Relaxed structures from a DFT study of perovskite SrTiO3 with 4 Ba for Sr in 8 formula units; one quasi-random cell, (110) film clamped to the lattice of SrRuO3

They can include metastable forms, forms that only their symmetry keeps from distorting, and reference structures, such as a clean host or a free molecule. Many lattices were held, and may come from another functional. Learned potentials proposed many of the starting structures, and made any amorphous part.

A crystal, started in the perovskite structure (BaSrTi2O6), relaxed in PBEsol while clamped as a (110) film:
{"group": "Cc", "cell": {"a": 11.234, "b": 11.031, "c": 7.8, "beta": 90.01}, "sites": [["Ba", "4a", 0.2488, 0.2498, 0.0008], ["Ba", "4a", 0.4983, 0.0001, 0.0008], ["O", "4a", 0.0039, 0.2454, 0.0003], ["O", "4a", 0.0058, 0.2464, 0.5003], ["O", "4a", 0.1276, 0.1232, 0.2532], ["O", "4a", 0.1277, 0.1233, 0.7473], ["O", "4a", 0.1316, 0.3741, 0.7475], ["O", "4a", 0.1316, 0.3741, 0.2532], ["O", "4a", 0.2515, 0.0013, 0.5003], ["O", "4a", 0.2581, 0.498, 0.5003], ["O", "4a", 0.3776, 0.1282, 0.253], ["O", "4a", 0.3776, 0.1282, 0.7477], ["O", "4a", 0.3816, 0.3773, 0.7495], ["O", "4a", 0.3817, 0.3774, 0.251], ["Sr", "4a", 0.245, 0.2493, 0.5011], ["Sr", "4a", 0.496, 0.4998, 0.0011], ["Ti", "4a", 0.2422, 0, 0.2512], ["Ti", "4a", 0.246, 0.5, 0.2513], ["Ti", "4a", 0.494, 0.2529, 0.2518], ["Ti", "4a", 0.494, 0.2529, 0.7507]]}

A crystal, started in the perovskite structure (BaSrTi2O6), relaxed in r2SCAN+rVV10 while clamped as a (110) film:
{"group": "Ama2", "cell": {"a": 7.819, "b": 11.058, "c": 11.254}, "sites": [["Ba", "4b", 0.25, 0.0001, 0.4986], ["Ba", "4b", 0.25, 0.2499, 0.249], ["O", "4b", 0.25, 0.0021, 0.7581], ["O", "4b", 0.25, 0.2453, 0.0031], ["O", "4b", 0.25, 0.254, 0.5055], ["O", "4b", 0.25, 0.4983, 0.7506], ["O", "8c", 0.0011, 0.1227, 0.8817], ["O", "8c", 0.0028, 0.3771, 0.6273], ["O", "8c", 0.0028, 0.3715, 0.8773], ["O", "8c", 0.003, 0.1258, 0.6318], ["Sr", "4b", 0.25, 0.2505, 0.746], ["Sr", "4b", 0.25, 0.4998, 0.4969], ["Ti", "4a", 0, 0, 0.2421], ["Ti", "4a", 0, 0, 0.7463], ["Ti", "8c", 0.0005, 0.2469, 0.9941]]}

A crystal, started in the perovskite structure (BaSrTi2O6), relaxed in LDA while clamped as a (110) film:
{"group": "Ama2", "cell": {"a": 7.728, "b": 10.93, "c": 11.107}, "sites": [["Ba", "4b", 0.25, 0, 0.4993], ["Ba", "4b", 0.25, 0.2499, 0.2496], ["O", "4b", 0.25, 0.0021, 0.7573], ["O", "4b", 0.25, 0.2455, 0.0025], ["O", "4b", 0.25, 0.2537, 0.5048], ["O", "4b", 0.25, 0.4985, 0.7501], ["O", "8c", 0.0011, 0.1225, 0.8804], ["O", "8c", 0.0027, 0.3767, 0.6263], ["O", "8c", 0.0028, 0.3724, 0.8761], ["O", "8c", 0.0029, 0.1265, 0.6304], ["Sr", "4b", 0.25, 0.2505, 0.7471], ["Sr", "4b", 0.25, 0.4999, 0.4978], ["Ti", "4a", 0, 0, 0.2447], ["Ti", "4a", 0, 0, 0.7483], ["Ti", "8c", 0.0003, 0.2471, 0.9965]]}
